Computed values

ScP3O8F2 (P1) by DFT (r2SCAN) (remark: without LO-TO splitting) => top optical phonon 1242 cm⁻¹
strontium bromoiodide (Pbcm) by a symmetry test for piezoelectricity => largest harvesting figure e31,f²/ε 0.0 GPa, hydrostatic piezoelectric coefficient 0.0 pC/N, largest piezoelectric shear coefficient 0.0 pC/N, largest coupling of a shear thickness vibration 0.0 %
KF₃ (I4/mcm) by DFT (r2SCAN) => volume 15.6 Å³ per atom
ordered NaAgBr₁.₅Cl₀.₅ (P4/mmm) by DFT (PBEsol) => electronic permittivity 4.50, lowest optical vibration at Γ 19 cm⁻¹, highest vibration at Γ, with the longitudinal shift 216 cm⁻¹, frequency of Ag in step with its own copies 53 cm⁻¹